Computed values

The band of the rock of NH2 bonded to Si (mixed with the motion of the slab's own bonds; Si-N stretch of NH2 bonded to Si; 4 modes per cell) at the reacting site after the step N-H* + HfCl4 → N-HfCl3* + HCl on α-cristobalite SiO2(101) with a surface NH2 density of 4.9 nm⁻² (in-plane cell area of 1.6 nm²) was studied in r2SCAN+rVV10 (remark: one of several forms of this termination; the product may have lower forms), where its portion of the band attributable to the stated motion equals 61 %.